| formula | symmetry | theory | remark | hole mass (harmonic mean over directions) [m_e] |
|---|---|---|---|---|
| CdGa2Se3Te | P1 | BEEF-vdW | - | 0.293 |
| CoSnCl5F | P1 | r2SCAN meta-GGA | doubtful | 4.624 |